Calculated properties

clean Ru(0001), tricarbonyl(trimethylenemethane)ruthenium adsorbed on a full inhibitor layer of diethyl sulfide (bound by Et2S → C2H5S* + C2H5*; 2.5 per nm²), 1.57 nm² cell
functional: transition-state theory on r2SCAN+rVV10
remark: not checked against measurements; with estimated vibrations
Arrhenius activation energy E_a,des for desorption of the intact molecule, T = 250 °C: 0.57 eV
log10 of the prefactor of molecular desorption in s⁻¹ at 250 °C: 17.6
log10 k_des (k_des in s⁻¹) for desorption of the intact molecule at 150 °C: 10.8
log10 k_des (k_des in s⁻¹) for desorption of the intact molecule at 250 °C: 12.1
log10 k_des (k_des in s⁻¹) for desorption of the intact molecule at 350 °C: 13.0

Ru(EtCp)(NC4H4)-exposed amorphous Ta2O5 (4.7 OH·nm⁻²) carrying O-Ru(EtCp)* from reaction with O-H*, with pyrrole released, H2 adsorbed, 1.27 nm² cell
functional: transition-state theory on r2SCAN+rVV10
remark: not checked against measurements; one patch of a glass that a learned potential made; the slab has a lower form
Arrhenius activation energy E_a,des for desorption of the intact molecule, T = 250 °C: 0.30 eV
log10 of the prefactor of molecular desorption in s⁻¹ at 250 °C: 15.4
log10 k_des (k_des in s⁻¹) for desorption of the intact molecule at 150 °C: 11.7
log10 k_des (k_des in s⁻¹) for desorption of the intact molecule at 250 °C: 12.4
log10 k_des (k_des in s⁻¹) for desorption of the intact molecule at 350 °C: 12.9

OH-terminated α-cristobalite SiO2(101) (single silanols, 4.9 OH/nm²), tetrakis(ethylmethylamido)hafnium adsorbed, 1.63 nm² cell
functional: transition-state theory on HSE06-D3(BJ)//r2SCAN+rVV10
remark: not checked against measurements
Arrhenius activation energy E_a,des for desorption of the intact molecule, T = 250 °C: 1.16 eV
log10 k_des (k_des in s⁻¹) for desorption of the intact molecule at 150 °C: 6.3
log10 k_des (k_des in s⁻¹) for desorption of the intact molecule at 250 °C: 8.9
log10 k_des (k_des in s⁻¹) for desorption of the intact molecule at 350 °C: 10.7
log10 k_des (k_des in s⁻¹) for desorption of the intact molecule at 450 °C: 12.0

bare Mo(110), Mo(CO)6 adsorbed on a full inhibitor layer of iodoethane (bound by EtI → C2H5* + I*; 2.6 per nm²), less one molecule per cell,, 1.54 nm² cell
functional: transition-state theory on r2SCAN+rVV10
remark: not checked against measurements; it binds more strongly between the inhibitors; with estimated vibrations
Arrhenius activation energy E_a,des for desorption of the intact molecule, T = 250 °C: 0.78 eV
log10 of the prefactor of molecular desorption in s⁻¹ at 250 °C: 20.5
log10 k_des (k_des in s⁻¹) for desorption of the intact molecule at 150 °C: 11.2
log10 k_des (k_des in s⁻¹) for desorption of the intact molecule at 250 °C: 13.0

amorphous HfO2 with 6.7 OH per nm², tetrakis(ethylmethylamido)hafnium adsorbed, 1.19 nm² cell
functional: transition-state theory on rev-vdW-DF2//r2SCAN+rVV10
remark: not checked against measurements; crowded by its periodic images; includes a rearrangement of the surface; one patch of a glass that a learned potential made
Arrhenius activation energy E_a,des for desorption of the intact molecule, T = 250 °C: 1.69 eV
log10 k_des (k_des in s⁻¹) for desorption of the intact molecule at 150 °C: 3.2
log10 k_des (k_des in s⁻¹) for desorption of the intact molecule at 250 °C: 7.0
log10 k_des (k_des in s⁻¹) for desorption of the intact molecule at 350 °C: 9.6
log10 k_des (k_des in s⁻¹) for desorption of the intact molecule at 450 °C: 11.5

β-Si3N4(0001) functionalized with Si-H (6.0 nm⁻²) and NH (6.0 nm⁻²), (cyclopentadienyl)tris(dimethylamido)hafnium adsorbed, 1.50 nm² cell
functional: transition-state theory on HSE06-D3(BJ)//r2SCAN+rVV10
remark: not checked against measurements
Arrhenius activation energy E_a,des for desorption of the intact molecule, T = 250 °C: 0.81 eV
log10 k_des (k_des in s⁻¹) for desorption of the intact molecule at 150 °C: 9.0
log10 k_des (k_des in s⁻¹) for desorption of the intact molecule at 250 °C: 10.8
log10 k_des (k_des in s⁻¹) for desorption of the intact molecule at 350 °C: 12.1
log10 k_des (k_des in s⁻¹) for desorption of the intact molecule at 450 °C: 13.0

OH-terminated hexagonal La2O3(0001) at a coverage of 10.0 OH nm⁻², HfCl4 adsorbed on a full inhibitor layer of aniline (bound by aniline + OH* → C6H6N* + H2O; 3.3 per nm²), less one molecule per cell,, 1.20 nm² cell
functional: transition-state theory on r2SCAN+rVV10
remark: not checked against measurements; the slab has a lower form; the surface has many forms, and lower ones may exist; with estimated vibrations
Arrhenius activation energy E_a,des for desorption of the intact molecule, T = 250 °C: 1.69 eV
log10 of the prefactor of molecular desorption in s⁻¹ at 250 °C: 19.2
log10 k_des (k_des in s⁻¹) for desorption of the intact molecule at 150 °C: -1.0
log10 k_des (k_des in s⁻¹) for desorption of the intact molecule at 250 °C: 2.9
log10 k_des (k_des in s⁻¹) for desorption of the intact molecule at 350 °C: 5.5

clean W(110), H2O adsorbed on a full inhibitor layer of butanoic acid (bound by nPrCOOH → C4H7O* + O* + ½ H2; 4.0 per nm²), 1.48 nm² cell
functional: transition-state theory on r2SCAN+rVV10
remark: this method missed its lab check on layers' densities and losses
Arrhenius activation energy E_a,des for desorption of the intact molecule, T = 250 °C: 0.43 eV
log10 of the prefactor of molecular desorption in s⁻¹ at 250 °C: 16.2
log10 k_des (k_des in s⁻¹) for desorption of the intact molecule at 150 °C: 11.1
log10 k_des (k_des in s⁻¹) for desorption of the intact molecule at 250 °C: 12.1
log10 k_des (k_des in s⁻¹) for desorption of the intact molecule at 350 °C: 12.7
log10 k_des (k_des in s⁻¹) for desorption of the intact molecule at 450 °C: 13.2

model Ru native oxide: disordered RuO2 overlayer on Ru(0001), 3.8 OH per nm², bis(cyclopentadienyl)cobalt adsorbed, 1.57 nm² cell
functional: transition-state theory on r2SCAN+rVV10
remark: not checked against measurements; crowded by its periodic images; one patch of a glass that a learned potential made; the adsorbed molecule is an ion
Arrhenius activation energy E_a,des for desorption of the intact molecule, T = 250 °C: 2.15 eV
log10 of the prefactor of molecular desorption in s⁻¹ at 250 °C: 18.8
log10 k_des (k_des in s⁻¹) for desorption of the intact molecule at 150 °C: -6.8
log10 k_des (k_des in s⁻¹) for desorption of the intact molecule at 250 °C: -1.9
log10 k_des (k_des in s⁻¹) for desorption of the intact molecule at 350 °C: 1.4
log10 k_des (k_des in s⁻¹) for desorption of the intact molecule at 450 °C: 3.8

bare cubic TaN(100), distorted, tetrakis(dimethylamido)hafnium adsorbed on a full inhibitor layer of 3-hexyne (bound by hexyne → C6H9* + ½ H2; 3.2 per nm²), 1.54 nm² cell
functional: transition-state theory on optB88-vdW//r2SCAN+rVV10
remark: not checked against measurements; its electronic state is in doubt; the ideal slab's distortion is peculiar to this cell; with estimated vibrations
Arrhenius activation energy E_a,des for desorption of the intact molecule, T = 250 °C: 0.89 eV
log10 k_des (k_des in s⁻¹) for desorption of the intact molecule at 150 °C: 8.4
log10 k_des (k_des in s⁻¹) for desorption of the intact molecule at 250 °C: 10.5
log10 k_des (k_des in s⁻¹) for desorption of the intact molecule at 350 °C: 11.9

bare TiN(100), Mo(CO)6 adsorbed on a full inhibitor layer of hexafluoroacetylacetone (enol) (bound by Hhfac → C5HO2F6* + ½ H2; 2.8 per nm²), less one molecule per cell,, 1.78 nm² cell
functional: transition-state theory on r2SCAN+rVV10
remark: not checked against measurements; its electronic state is in doubt; with estimated vibrations
Arrhenius activation energy E_a,des for desorption of the intact molecule, T = 250 °C: 0.80 eV
log10 of the prefactor of molecular desorption in s⁻¹ at 250 °C: 18.9
log10 k_des (k_des in s⁻¹) for desorption of the intact molecule at 150 °C: 9.3
log10 k_des (k_des in s⁻¹) for desorption of the intact molecule at 250 °C: 11.2
log10 k_des (k_des in s⁻¹) for desorption of the intact molecule at 350 °C: 12.4

amorphous WO3 with 4.1 OH per nm² (a model of tungsten's native oxide), tricarbonyl(trimethylenemethane)ruthenium adsorbed on a full inhibitor layer of 3-hexyne (bound by hexyne + H* → C6H11*; 2.7 per nm²), less one molecule per cell,, 1.46 nm² cell
functional: transition-state theory on optB88-vdW//r2SCAN+rVV10
remark: not checked against measurements; one patch of a glass that a learned potential made; with estimated vibrations
Arrhenius activation energy E_a,des for desorption of the intact molecule, T = 250 °C: 0.79 eV
log10 k_des (k_des in s⁻¹) for desorption of the intact molecule at 150 °C: 8.1
log10 k_des (k_des in s⁻¹) for desorption of the intact molecule at 250 °C: 9.9
log10 k_des (k_des in s⁻¹) for desorption of the intact molecule at 350 °C: 11.2

clean Cu(110), MoCl5 adsorbed, 1.08 nm² cell
functional: transition-state theory on r2SCAN+rVV10
Arrhenius activation energy E_a,des for desorption of the intact molecule, T = 250 °C: 5.11 eV
log10 of the prefactor of molecular desorption in s⁻¹ at 250 °C: 18.1
log10 k_des (k_des in s⁻¹) for desorption of the intact molecule at 150 °C: -42.8
log10 k_des (k_des in s⁻¹) for desorption of the intact molecule at 250 °C: -31.2
log10 k_des (k_des in s⁻¹) for desorption of the intact molecule at 350 °C: -23.3
log10 k_des (k_des in s⁻¹) for desorption of the intact molecule at 450 °C: -17.6

clean Pt(111), MoCl5 adsorbed on a full inhibitor layer of pyridine (bound by pyridine → C5H4N* + ½ H2; 4.2 per nm²), 1.67 nm² cell
functional: transition-state theory on optB88-vdW//r2SCAN+rVV10
remark: not checked against measurements; each molecule is taken to wait as the bound ion; the adsorbed precursor is ionized, so this holds only at about one per cell; with estimated vibrations
Arrhenius activation energy E_a,des for desorption of the intact molecule, T = 400 °C: 2.00 eV
log10 k_des (k_des in s⁻¹) for desorption of the intact molecule at 250 °C: -2.4
log10 k_des (k_des in s⁻¹) for desorption of the intact molecule at 400 °C: 1.9
log10 k_des (k_des in s⁻¹) for desorption of the intact molecule at 550 °C: 4.6

amorphous Al2O3 with 7.2 OH/nm², bis(acetylacetonato)dioxomolybdenum adsorbed on a full inhibitor layer of (dimethylamino)trimethylsilane (bound by SiMe3(NMe2) + H* → SiC3H9* + C2H7N; 2.7 per nm²), 1.11 nm² cell
functional: transition-state theory on optB88-vdW//r2SCAN+rVV10
remark: not checked against measurements; one patch of a glass that a learned potential made; the slab has a lower form; with estimated vibrations
Arrhenius activation energy E_a,des for desorption of the intact molecule, T = 250 °C: 1.06 eV
log10 k_des (k_des in s⁻¹) for desorption of the intact molecule at 150 °C: 5.9
log10 k_des (k_des in s⁻¹) for desorption of the intact molecule at 250 °C: 8.4
log10 k_des (k_des in s⁻¹) for desorption of the intact molecule at 350 °C: 10.0

native oxide of molybdenum, modeled as amorphous MoO3 with 4.1 OH per nm², bis(ethylcyclopentadienyl)ruthenium adsorbed on a full inhibitor layer of aniline (bound by aniline + OH* → C6H6N* + H2O; 2.7 per nm²), less one molecule per cell,, 1.46 nm² cell
functional: transition-state theory on r2SCAN+rVV10
remark: not checked against measurements; one patch of a glass that a learned potential made; with estimated vibrations
Arrhenius activation energy E_a,des for desorption of the intact molecule, T = 250 °C: 0.86 eV
log10 of the prefactor of molecular desorption in s⁻¹ at 250 °C: 18.2
log10 k_des (k_des in s⁻¹) for desorption of the intact molecule at 150 °C: 8.0
log10 k_des (k_des in s⁻¹) for desorption of the intact molecule at 250 °C: 10.0
log10 k_des (k_des in s⁻¹) for desorption of the intact molecule at 350 °C: 11.3

hydroxylated monoclinic ZrO2(-111), with 4.5 bridging OH per nm², carrying the product of O-H* + MoO2(acac)2 → O-MoO2(acac)* + Hacac, H2 adsorbed, 1.33 nm² cell
functional: transition-state theory on HSE06-D3(BJ)//r2SCAN+rVV10
remark: not checked against measurements
Arrhenius activation energy E_a,des for desorption of the intact molecule, T = 250 °C: 0.09 eV
log10 k_des (k_des in s⁻¹) for desorption of the intact molecule at 150 °C: 12.6
log10 k_des (k_des in s⁻¹) for desorption of the intact molecule at 250 °C: 12.8
log10 k_des (k_des in s⁻¹) for desorption of the intact molecule at 350 °C: 13.0
log10 k_des (k_des in s⁻¹) for desorption of the intact molecule at 450 °C: 13.0